First-principles data

Task: estimate the DFT (r2SCAN) result for a B3 O6 Sc1(010) slab (No. 72).
Answer: ionization energy 7.75 eV

Task: estimate the DFT (r2SCAN) result for S1 Se4 Y5 (No. 139).
Answer: phonon-limited resistivity at 300 K along the best direction in r2SCAN, with any correction for spin-orbit coupling 40.82 μΩ cm

Task: estimate the DFT (r2SCAN) result for Ni2 Ru1 (No. 71).
Answer: bulk modulus 210 GPa

Task: estimate the r2SCAN+rVV10 result for Ga2 Mg2 Se5 (No. 164).
Answer: density 4.64 g/cm³, energy above competing phases 8 meV/atom and cohesive energy 3.62 eV/atom

Task: estimate the HSE06, intrinsic part, bands filled at 300 K result for Hf2TiN2 (C2/m).
Answer: spin Hall conductivity in HSE06 -283 ħ/e S/cm and spin Hall conductivity in HSE06 with the spin along its own flow 230 ħ/e S/cm

Task: estimate the DFT (r2SCAN) result for Cl1 Mo1 O4 Sm1 (No. 12) (remark: 4f moments left out).
Answer: net moment 0.00 μB/atom

Task: estimate the hybrid DFT (HSE06) result for Ag1 Al1 S1 Se1 (No. 9).
Answer: complexity factor of the holes in HSE06 1.8, hole mass in HSE06, in the lightest direction 0.67 mₑ, hole mass in HSE06, in the heaviest direction 2.25 mₑ, least vertical distance from the holes' band to the next, near its edge, in HSE06 0.26 eV, assured complexity factor of the holes in HSE06 1.4 and assured density-of-states mass of the holes in HSE06 1.26 mₑ

Q: What does DFT (r2SCAN) give for B1 Co3 (No. 62)?
A: The density is 8.43 g/cm³, the energy above competing phases is 39 meV/atom, the cohesive energy is 5.20 eV/atom and the states at Fermi level is 0.78 per eV per atom.
Measurements on it find a density of 8.13 g/cm³ (orthorhombic).

Q: What does DFT (r2SCAN) give for Zn3In2Te6 (C2) (temperature: 300)?
A: The lattice thermal conductivity in its best direction at 300 K by the Boltzmann equation in r2SCAN is 4.04 W/(m K), the mean lattice thermal conductivity with one isotope of each element at 300 K by the Boltzmann equation in r2SCAN is 3.91 W/(m K), the share of the heat-carrying phonons' scattering that is by four-phonon collisions at 300 K by the Boltzmann equation in r2SCAN is 10.6 %, the free path beyond which half of the heat is carried at 300 K by the Boltzmann equation in r2SCAN is 96.0 nm, the lattice thermal conductivity along a at 300 K by the Boltzmann equation in r2SCAN is 3.94 W/(m K) and the lattice thermal conductivity along b at 300 K by the Boltzmann equation in r2SCAN is 3.75 W/(m K).

Task: estimate the DFT (r2SCAN) result for Mo3 Ti5 (No. 12).
Answer: shear modulus 42 GPa and Young's modulus 116 GPa

Q: What does r2SCAN+rVV10 give for Cd1 In1 Li1 Se3 (No. 8)?
A: The bulk modulus is 40 GPa.

Q: What does DFT (r2SCAN) give for a Cd2 Rh1 Th1(010) slab (No. 63)?
A: The surface energy is 1.23 J/m2.

Q: What does r2SCAN+rVV10 give for rock salt MgO?
A: The energy of formation is -3.03 eV/atom.
Experiment gives it a formation enthalpy of -601.7 kJ/mol, or -3.118 eV/atom (NaCl type, 298 K).

Q: What does DFT (r2SCAN) give for ZrFeSb (F-43m)?
A: The density is 7.59 g/cm³, the energy above competing phases is 118 meV/atom, the cohesive energy is 4.71 eV/atom and the states at Fermi level is 0.38 per eV per atom.

Task: estimate the strained cells' levels (r2SCAN, without spin-orbit coupling) result for Hg3 Mg1 S4 (No. 121) (temperature: 900, bands: hse06, carriers: electrons, doping: 19).
Answer: electrons' deformation potential 3.9 eV

Q: What does r2SCAN+U give for Bi2 Ni1 O6 Tc1 (No. 15)?
A: The energy of formation is -1.45 eV/atom.